Calculated properties

- bare C54-TiSi2(001) versus amorphous SiO2 with 4.1 OH per nm², initial uptake of Hf(NO3)4 with no inhibitor, precursor at 10 Pa: transition-state theory on optB88-vdW//r²SCAN+rVV10 (no better than guessing on published processes) (remark: r2SCAN+rVV10 missed its lab check on sticking probabilities; first steps on ideal surfaces, not a film's selectivity; one patch of a glass that a learned potential made; the limits are for a further step that takes 1 s or no time; the slab has a lower form; this approach missed its lab check on selectivity; uptake on TiSi2(001) may be too high) lower limit of the base-10 logarithm of the rate of uptake on TiSi2(001) relative to that on SiO2 at 150 °C 0.0, upper bound of the log10 uptake-rate ratio of TiSi2(001) to SiO2 at 150 °C 1.5